Simulation summary

Within DFT-r2SCAN, the recoil ejection of SiO from the surface of β-Si3N4(10-10) (bare, then 2 N exchanged for 3 O, 3.0/nm²) (kick away from the surface along its normal, on SiO as a whole incl. bridging ligands, 1 Si-N, 2 Si-O and 1 O-Si anchoring bonds, Si 1.04 Å below the topmost atom, 1.32 nm² cell, 0 K) (remark: not checked against measurements) is found to have a frozen-atom removal energy (to take neutral SiO far away with every atom frozen) of 15.42 eV.

The recoil ejection of H from the surface of Si(100)-(2×1), with one H on each dimer atom, then modified (added HF: 2.5 per nm²) (kick along the outward normal to the H atom, which has 1 H-Si bond to the surface and lies 0.31 Å below the highest atom, 1.18 nm² cell at 0 K) was studied in PBEsol on r2SCAN geometries (remark: the same calculation in r2SCAN missed its lab check on differences between elements' cohesive energies), where its frozen-atom removal energy (to take neutral H far away with every atom frozen) equals 3.51 eV.

Within PBEsol on r2SCAN geometries, the recoil ejection of F from the surface of hydroxylated monoclinic HfO2(001), with 7.6 bridging OH per nm², then modified (added HF: 0.9 per nm²) (F coordinated to 1 Hf of the surface, topmost atom 0.08 Å higher, F kicked straight out along the normal, lateral cell area 1.06 nm², 0 K) (remark: not checked against measurements) is found to have a frozen-atom removal energy (to take neutral F far away with every atom frozen) of 7.39 eV.

Within r2SCAN+rVV10 on r2SCAN geometries, the recoil ejection of MoF from the surface of initially clean Mo(100) with 1.3 F atoms added per nm² (kick along the outward normal to the group MoF as a whole with ligands that it shared with its neighbours, which has 9 Mo-Mo and 1 F-Mo bonds to the surface and whose Mo lies 1.69 Å below the highest atom, 0.79 nm² cell at 0 K) (remark: the same calculation in r2SCAN missed its lab check on differences between elements' cohesive energies) is found to have a frozen-atom removal energy (to take neutral MoF far away with every atom frozen) of 7.93 eV.

Within PBEsol on r2SCAN geometries, the recoil ejection of F from the surface of AlN(10-10) with one F on each top Al and one H on each top N (outermost F atom with 1 F-Al bond to the surface, recoil along the outward surface normal, 0.93 nm² cell, 0 K) (remark: not checked against measurements) is found to have a frozen-atom removal energy (to take neutral F far away with every atom frozen) of 7.36 eV.

The recoil ejection of GeO from the surface of bare p(2×2) buckled-dimer (100) surface of germanium modified by adding 1.6 oxygen atoms per square nanometer (outward-normal kick to the whole GeO group incl. shared ligands, 3 Ge-Ge, 1 Ge-O and 1 O-Ge bonds to the surface, Ge 0.82 Å below the highest atom, 1.28 nm² cell, 0 K) was studied in r2SCAN+rVV10 on r2SCAN geometries (remark: the same calculation in r2SCAN missed its lab check on differences between elements' cohesive energies), where its frozen-atom removal energy (to take neutral GeO far away with every atom frozen) equals 5.59 eV.

Within HSE06 on r2SCAN geometries, the recoil ejection of MgF4 from the surface of MgO(100) slab, bare before O was replaced by 2 F at 11.4 per nm² (outward-normal kick to the whole MgF4 group incl. shared ligands, 1 Mg-F and 7 F-Mg bonds to the surface, Mg 0.45 Å below the highest atom, 1.41 nm² cell, 0 K) (remark: not checked against measurements; may be of another electronic state than r2SCAN's) is found to have a frozen-atom removal energy (to take neutral MgF4 far away with every atom frozen) of 18.63 eV.

The recoil ejection of Cu from the surface of initially clean Cu(100) with 3.9 Cl atoms added per nm² (kick along the outward normal to Cu, 8 Cu-Cu and 1 Cu-Cl bonds to the surface, 1.69 Å below the highest atom, 1.01 nm² cell at 0 K) was studied in r2SCAN+rVV10 on r2SCAN geometries (remark: the same calculation in r2SCAN missed its lab check on differences between elements' cohesive energies), where its frozen-atom removal energy (to take neutral Cu far away with every atom frozen) equals 4.67 eV.

The recoil ejection of GeHSiF3 from the surface of Si0.5Ge0.5(100)-(2×1), with one H on each dimer atom, then modified (added HF: 3.3 per nm²) (kick along the outward normal to the group GeHSiF3 as a whole, which has 2 Ge-Ge bonds to the surface and whose Ge lies 3.13 Å below the highest atom, 1.22 nm² cell at 0 K) was studied in DFT-r2SCAN (remark: not checked against measurements), where its frozen-atom removal energy (to take neutral GeHSiF3 far away with every atom frozen) equals 4.27 eV.

The recoil ejection of ZnF from the surface of fluorinated wurtzite ZnO(0001), with 5.6 bridging F per nm² (kick along the outward normal to the group ZnF as a whole with ligands that it shared with its neighbours, which has 3 Zn-O, 1 Zn-F and 2 F-Zn bonds to the surface and whose Zn lies 1.10 Å below the highest atom, 1.08 nm² cell at 0 K) was studied in r2SCAN+rVV10 on r2SCAN geometries (remark: not checked against measurements), where its frozen-atom removal energy (to take neutral ZnF far away with every atom frozen) equals 8.79 eV.

The recoil ejection of O from the surface of initially clean Ru(10-10) with 6.5 O atoms added per nm² (oxygen at the very top of the slab, attached through 3 O–Ru bonds, recoiling perpendicularly outward, 0 K, 0.92 nm² cell) was studied in RPBE on r2SCAN geometries (remark: the same calculation in r2SCAN missed its lab check on differences between elements' cohesive energies), where its frozen-atom removal energy (to take neutral O far away with every atom frozen) equals 5.16 eV.

Within PBEsol on r2SCAN geometries, the recoil ejection of SO3 from the surface of monolayer of MoS2, then modified (S replaced by 2 O: 5.7 per nm²) (kick along the outward normal to the group SO3 as a whole with ligands that it shared with its neighbours, which has 1 S-O and 1 O-Mo bonds to the surface and whose S lies 0.71 Å below the highest atom, 1.40 nm² cell at 0 K) (remark: not checked against measurements) is found to have a frozen-atom removal energy (to take neutral SO3 far away with every atom frozen) of 3.18 eV.

Within PBEsol on r2SCAN geometries, the recoil ejection of H from the surface of OH-covered α-Al2O3(0001), 15.3 bridging OH per nm² (outermost H atom with 1 H-O bond to the surface, recoil along the outward surface normal, 1.37 nm² cell, 0 K) (remark: not checked against measurements) is found to have a frozen-atom removal energy (to take neutral H far away with every atom frozen) of 5.23 eV.